With rev-vdW-DF2, we obtain for the CH adsorbate on the silicon-terminated (101̄2) face of NbSi₂ already covered by 3.9 additional silicon atoms per square nanometer (in-plane cell area 1.53 nm²) (remark: the surface itself rearranges; an adsorbed state may be short-lived; the search may have missed a lower arrangement of the layer) a Bader charge on the adsorbate (net) of -1.77 e, an adsorption-induced work function shift Δφ of 0.04 eV and a maximum harmonic vibrational wavenumber of the adsorbate of 3080 cm⁻¹. Calculations on Ir (fcc) sigma-3 (112)[11̄0] symmetric tilt grain boundary containing Co (replacing Ir at the most open boundary site, coverage of one solute atom per 0.72 nm²) with r²SCAN (remark: this method missed its lab check) yield a dopant or impurity segregation energy, bulk Ir substitutional site as zero (negative if trapped) of 0.14 eV. With TASK on r2SCAN geometries, we obtain for InAlP2 (P-4m2) with Be on 12.5% of the In sites (1.4×10²¹ cm⁻³) (ordered alloy, periodic array of neutral dopants, at the undoped r2SCAN lattice, no spin-orbit coupling) (remark: not checked against measurements) an energy shift of the top of the valence band on doping, with the cores of the host atoms lined up of 0.097 eV, a spectral weight retained by the valence band edge of 96 %, a Be share of the VB edge of 0.9 %, a shift of the conduction band minimum on doping, referenced to the host atomic cores of 0.115 eV, a band-unfolding weight of the CBM state of 98 % and a percentage contribution of beryllium to the conduction band minimum (CBM) of 2.3 %. Calculations on a Ga atom (bonded to 4 O; 3.64 Å from the defect) at an O vacancy (charge 0; the missing O was bonded to 1 In and 2 Ga; nearest metals Ga at 1.2 Å, In at 2.2 Å, Ga at 2.6 Å, Ga at 2.8 Å and Ga at 3.5 Å) in indium gallium oxide (amorphous, 1 In per 2 Ga) with HSE06 on r2SCAN geometries (remark: such values missed their lab check; a learned potential made the glass) yield a ⁷¹Ga quadrupolar coupling constant C_Q of -21.6 MHz. Calculations on an H atom (neighbours Ga at 1.65 Å (which has 3 O), Ga at 1.75 Å (4 O); nearest O at 2.49 and 2.52 Å; H at 2.28 Å) at an O vacancy holding two H (charge 0; as two H on metals; the missing O was bonded to 3 Ga; nearest metals Ga at 1.6 Å, Ga at 2.1 Å, Ga at 2.4 Å, In at 3.3 Å and Ga at 3.4 Å) in indium gallium oxide (amorphous, 1 In per 1 Ga) with LAK on r2SCAN geometries (remark: such values missed their lab check, which had only other elements; a learned potential made the glass; includes a lasting rearrangement of the glass) yield a ²H QCC (C_Q) of 0.101 MHz and a quadrupolar asymmetry of 0.06. With r²SCAN, we obtain for the point defect Co_La in hexagonal La₂O₃ (space group P3̄m1) (spin-polarized, total moment 3 μB at charge state -1 and 2 μB at charge state -2, not the lowest-energy structure but a metastable one at charge state -1) (remark: it has rearranged away from the named sites; this method missed its lab check) a trap level E_t − E_v (-/2-) of 2.68 eV and a trap depth E_c − E_t (-/2-) of 1.55 eV. Calculations on a free-standing wire, 0.43 nm across and running along [21̄1̄0], of IrAl₃ (space group P6₃/mmc) (4 atoms per unit cell, composition Al₃Ir, T = 300 K, transport along the wire axis) with RPBE on rescaled r2SCAN geometries (remark: not checked against measurements; run without spin, though it may be magnetic) yield a ballistic Landauer conductance of 1.86 G₀, a ballistic conductance per unit cross-sectional area of 0.984 ×10¹⁵ S/m², a ratio of ballistic conductance per cross-sectional area to that of the bulk of 3.80 and a conductivity ratio σ/σ_bulk assuming equal, constant relaxation times of 4.53. Calculations on the Si_N–C_N center in beta-Si₃N₄ (charge -1, spin 1/2, on the N site with 3 Si at a mean 1.73 Å and the N site with 3 Si at a mean 1.73 Å, about C1 symmetry, nucleus: C with 4 Si at 1.82 to 1.95 Å, part of the defect, 3.37 Å from the atom with the most spin) with r2SCAN on HSE06 geometries (remark: this charge is never the stable one) yield a Voronoi atomic spin population ρ of 0.086 electrons. Calculations on a CuInP2S6-type monolayer of AgSbP2Se6 (relaxed from a polar start, dipole pointing down) with r2SCAN+rVV10 (remark: not checked against measurements; it has no polar well) yield a d_Ag–Se for Ag with CN = 6 of 2.87 angstrom and a d_Sb–Se for Sb with CN = 6 of 2.89 angstrom. Calculations on a surface Cu atom (bonded to 9 Cu, and to Co of the adsorbate; level with the adsorbate-free surface's top heavy atom; one of 2 alike) beside the adsorbed product of the step CoCp(CO)2 → Co(C5H5)(CO)* + CO* on pristine copper (111) substrate (coverage = 1.14/nm2) with r2SCAN ΔSCF on r2SCAN+rVV10 geometries (remark: its lab check passed, but had no case like this; not fully relaxed in its magnetic state; the product may have lower forms) yield a Cu 2p3/2 BE (vs. E_F, one-point calibration to experiment) of 932.56 eV, a Cu 2p3/2 core-level shift with respect to the substrate line of -0.25 eV, a Cu 2p3/2 XPS shift due to initial-state effects, measured from the substrate's own peak of -0.26 eV and a final-state component of the Cu 2p3/2 CLS (referenced to the substrate line) of 0.01 eV. With r²SCAN, we obtain for the point defect Clᵢ in VN (space group P6̄m2) (ground-state site, kick-out geometry with Cl on the N site, Cl neighbors: 6 V and 9 N, matrix N shifted off-lattice) a lowest of the three local vibrational mode energies of Cl (host atoms fixed) of 55 meV, a Cl vibrational energy ħω (middle of three modes, frozen host lattice) of 57 meV and a highest vibrational mode energy ħω of Cl (host atoms fixed) of 57 meV. Calculations on the band of the antisymmetric C-H stretch of CH3 bonded to C (mixed with the antisymmetric C-H stretch of CH3 bonded to N; 3 modes per cell) at the reacting site before the step (O)2Hf(NEtMe)2* + H2O → (O)2Hf(NEtMe)(OH)* + HNEtMe (earlier: Hf(NEtMe)4 binds at O-H and loses NEtMe as HNEtMe, then the grafted group loses NEtMe as HNEtMe to another O-H) on amorphous SiO₂ slab bearing 4.1 OH per square nanometer of surface (in-plane cell area of 1.5 nm²) with r2SCAN+rVV10 (remark: such values missed their lab check in r2SCAN+rVV10; one small patch, and a learned potential made the glass) yield a harmonic wave number of the lowest-energy mode in the band of 3103 cm⁻¹ and a highest harmonic normal-mode frequency within the band of 3109 cm⁻¹. Calculations on interstitial H in amorphous In-Si-Zn-O with an In:Si:Zn atomic ratio of 3:1:2 (mean of the values at the individual sites) with DD-PBE0 + transition-state theory with r2SCAN prefactors (remark: a learned potential made the glass; not checked against measurements; in r2SCAN it would probably ionise first at some sites) yield a common logarithm of the jump frequency in s⁻¹ for the lowest-barrier H migration step among metal cations, charge state -1, at 100 °C of 1.7, a common logarithm of the jump frequency in s⁻¹ for the lowest-barrier H migration step among metal cations, charge state -1, at 250 °C of 5.0 and a common logarithm of the jump frequency in s⁻¹ for the lowest-barrier H migration step among metal cations, charge state -1, at 400 °C of 6.8. With transition-state theory on r2SCAN+rVV10, we obtain for a single Fe adatom on the Pt(100) surface (remark: this method missed its lab check on barriers; the prefactor is assumed, and may be tenfold off) an exchange frequency per pathway with a surface atom at 25 °C of 13 s⁻¹, an exchange frequency per pathway with a surface atom at 100 °C of 2800 s⁻¹, an exchange frequency per pathway with a surface atom at 250 °C of 1.2e+06 s⁻¹ and an exchange frequency per pathway with a surface atom at 400 °C of 3.5e+07 s⁻¹. Calculations on an O atom (bonded to 2 Ga and 1 Zn at 1.80 to 1.96 Å) in amorphous In-Ga-Zn oxide (In:Ga:Zn = 2:3:1) (defect-free, quenched sample 7) with HSE06 on r2SCAN geometries (remark: such values missed their lab check; a learned potential made the glass) yield a C_Q (e²qQ/h) of ¹⁷O of 5.14 MHz. With RPBE ΔSCF on r2SCAN+rVV10 geometries, we obtain for a C atom (bonded to H and 2 C) of intact adsorbed HfCp2Me2 on pristine ruthenium (0001) substrate (coverage = 0.99/nm2) (remark: its lab check passed, but had no case like this; partly dissociated, with a bond stretched by over 18%) a C 1s BE (vs. E_F, one-point calibration to experiment) of 284.14 eV. Calculations on the transition state of the gas-phase protolysis SiI(CH3)2(N(CH3)2) + HI → SiI2(CH3)(N(CH3)2) + CH4 (singlet PES) with ωB97X-D3(BJ) yield a breaking Si–C bond length of 2.22 angstrom, a Mayer bond index of the breaking Si···C bond of 0.52, a breaking H–I bond length of 2.26 angstrom, a Mayer bond index of the breaking H···I bond of 0.37, a Si-I distance (forming bond) of 3.50 angstrom and a Si–I Mayer bond order (forming bond) of 0.14. With rev-vdW-DF2, we obtain for an ordered monolayer of the amine C18H39N (R-NH2 → RNH2*, R = octadecyl) on pristine (111) facet of Rh (1-molecule cell, 5.36 molecules/nm²) (remark: this kind of calculation missed its lab check) a monolayer thickness (top atom of the uncoated surface to top atom of the molecules, excluding H) of 25.0 angstrom. With HSE06 on r2SCAN geometries, we obtain for an O atom (of a hydroxyl; neighbours Ga at 1.86 Å (which has 5 O), In at 2.24 Å (6 O); H at 0.996 Å; 1.0 Å from the defect) at interstitial H (charge +1; as a hydroxyl; nearest metals Ga at 2.4 Å, In at 2.6 Å, In at 2.8 Å, In at 2.9 Å and Zn at 3.2 Å) in In-Ga-Zn oxide (amorphous, 10:1:1 metal atomic ratio) (remark: such values missed their lab check; a learned potential made the glass; includes a lasting rearrangement of the glass) a C_Q (e²qQ/h) of ¹⁷O of -4.95 MHz and a quadrupolar asymmetry of 0.85. Calculations on the reaction Al(EtCp)I* → AlI* + (EtCp)* on Al-terminated NiAl(100) with r2SCAN+rVV10//rev-vdW-DF2 (remark: this method puts whole depositions too far uphill; an adsorbate's ring lies on the surface, and has nearly left its metal) yield a reaction energy for separately adsorbed reactants and products of -1.04 eV. With r2SCAN with a full core hole, we obtain for an O atom (neighbours Ga at 1.85 Å (which has 4 O), Zn at 1.92 Å (5 O), In at 2.17 Å (6 O)) in amorphous In-Ga-Zn oxide (In:Ga:Zn = 4:1:1) (defect-free, quenched sample 6, 1 eV broadening, energy scale calibrated to ZnO's measured peak) (remark: such values missed their lab check; a learned potential made the glass) an oxygen K-edge XAS onset (0.25 Mb cross-section threshold) of 532.30 eV, a center of gravity of the O K-edge absorption from 528 to 548 eV of 538.51 eV, a X-ray absorption peak energy E_p (O K edge, 1st of 3 peaks) of 534.6 eV, an energy of the 2nd of 3 maxima in the oxygen K-edge X-ray absorption spectrum of 537.6 eV and an energy of the 3rd of 3 peaks in the O K-edge XAS spectrum of 545.0 eV. With rev-vdW-DF2, we obtain for Hf(CpH)Cl adsorbed on Hf/N-terminated HfN(100) a shortest Hf–N bond length between adsorbate and surface of 2.13 angstrom, a shortest Hf(adsorbate)–Hf(surface) bond length of 3.10 angstrom, a shortest C–Hf bond length between adsorbate and surface of 2.47 angstrom, a shortest Cl–Hf bond length between adsorbate and surface of 2.65 angstrom, a length of the longest Hf-C bond within the adsorbed species of 2.48 angstrom and a longest intra-adsorbate C-C bond length of 1.54 angstrom. With r²SCAN, we obtain for Co-for-Ir substitution at the coincidence-site-lattice interface of IrAl(110) with O-terminated α-quartz SiO₂(0001) (substituting for Ir 1.7 Å from the interface plane, one solute atom per 1.27 nm², matched at 10:6 surface cells, rotated by 0°, SiO₂ strained by 1.4% and -0.6%) (remark: not checked against measurements; an idealized interface, with no sites tried inside the SiO2; the partner has distorted; the host has moments that may be an artifact) an energy of the segregated solute minus that of the solute on a substitutional site in bulk IrAl of 0.32 eV. With r²SCAN, we obtain for an O atom (bonded to 2 Ga and 1 Zn; 3.69 Å from the defect) at an O vacancy holding one H (charge +1; as H on metal; the missing O was bonded to 1 Ga and 3 Zn; nearest metals Ga at 1.7 Å, Zn at 2.0 Å, Zn at 2.1 Å, Zn at 2.6 Å and Zn at 3.4 Å) in In-Ga-Zn oxide (amorphous, 1:3:6 metal atomic ratio) (remark: not checked against measurements; a learned potential made the glass; without the cell's charged background, about 0.2 eV higher per unit of positive charge; with the core hole its sign may differ) an initial-state O 1s binding energy relative to the average for oxygen in the defect-free film of 0.18 eV and an initial-state oxygen 1s core-electron binding energy minus that of the same atom without the defect of -0.28 eV. Calculations on a ferroelectric Pca2_1 Hf₀.₅Zr₀.₅O₂(001) film sandwiched between W(111) electrodes under short-circuit conditions (single-domain ordered-alloy slab with 8 cation planes, bcc tungsten strained to fit it, atomically abrupt interfaces, polarization measured from the cubic fluorite structure) with PBEsol on r2SCAN+rVV10 geometries (remark: the same calculation in HSE06 missed its lab check; the electrode is strained by up to 6.7%) yield an E_C − E_F at the interface that the polarisation points towards of 2.09 eV and an E_F − E_V at the interface that the polarisation points towards of 1.97 eV. With G0W0@ωB97X-D3(BJ)//ωB97X-D3(BJ), we obtain for gaseous TiEtCl2 (name: dichloro(ethyl)titanium) (remark: not checked against measurements) a binding energy of occupied level 7, counted from the highest, with levels of like energy grouped of 13.0 eV, a binding energy of occupied level 8, counted from the highest, with levels of like energy grouped of 13.0 eV, a binding energy of occupied level 9, counted from the highest, with levels of like energy grouped of 13.6 eV, a binding energy of occupied level 10, counted from the highest, with levels of like energy grouped of 14.3 eV, a binding energy of occupied level 11, counted from the highest, with levels of like energy grouped of 15.9 eV and a binding energy of occupied level 12, counted from the highest, with levels of like energy grouped of 16.4 eV. With r2SCAN+rVV10, we obtain for interstitial Pd in GeAsSe (space group Pnna) (remark: the spin is unsure; a lower state may be missing) an unpaired electron count at charge +2 of 0.0, an unpaired electron count at charge +1 of 1, an unpaired electron count at charge 0 of 0.0 and a local magnetic moment on the Pd atom in charge state +1, within its PAW sphere of 0.34 μ_B. Calculations on SiBrCH₃ adsorbed on the (110) facet of Mo₅Si₃ with Si as the terminating layer with optB88-vdW//rev-vdW-DF2 (remark: the same calculation in rev-vdW-DF2 missed its lab check) yield a formation energy relative to CH₄(g), SiH₄(g), HBr(g) and H₂(g) of -1.75 eV. Calculations on Al on Zr's site next to Y on Zr's site in monoclinic ZrO2 (space group P21/c) (charge -1, spin 1/2, about C1 symmetry, nucleus: Al with 6 O at 1.86 to 2.12 Å, part of the defect, 1.89 Å from the atom with the most spin) with PBEsol on HSE06 geometries (remark: this charge is never the stable one) yield an aluminum-27 nuclear quadrupole coupling eQV_zz/h of -3.22 MHz and a Voronoi atomic spin population ρ of -0.004 electrons. Calculations on the point defect Cu_Ge in Ge-I (at the measured lattice, charge -2, spin 1/2, about Cs symmetry, nucleus: Ge with 4 Ge at 2.45 to 2.46 Å, 2.46 Å from the atom with the most spin, mean of 2 alike) with HSE06 (remark: probably depends on the cell's size; sensitive to the k-mesh) yield a Voronoi atomic spin population ρ of 0.031 electrons, a s-orbital spin population in the atom's PAW sphere of 0.002 electrons, a local p-channel spin population (PAW-sphere projection) of 0.013 electrons and a N_d↑ − N_d↓ in the atom's PAW sphere of 0.002 electrons. Calculations on a regular Si atom (as a self-trapping site) near the interface of amorphous HfO2 on amorphous SiO2 (2.9 Å into the amorphous SiO2 from interface 1, at a site bonded to 4 O, Fermi level at the VBM of amorphous HfO2) with r²SCAN (remark: one site in one model; not checked against measurements) yield an E_f(q = 0) relative to the neutral as-built site of 0.00 eV and an E_f(q = -1) relative to the neutral as-built site of 5.36 eV. Calculations on the point defect Cᵢ in ZrSiO₄ (space group I4₁/amd) (at the energy minimum of the migration path) with PBEsol (remark: a rival form or path lies close; not checked against measurements) yield a lowest eigenvalue of the elastic dipole tensor in charge state -2, with the Fermi level at the VBM (positive for lattice expansion) of 10.2 eV, a second-largest principal value of the elastic dipole tensor P_ij at q = -2 with the Fermi level at the valence band edge (positive sign for expansion) of 14.3 eV and a largest principal elastic dipole component, q = -2, Fermi level referenced to and set at the VBM (positive sign for lattice dilation) of 20.8 eV.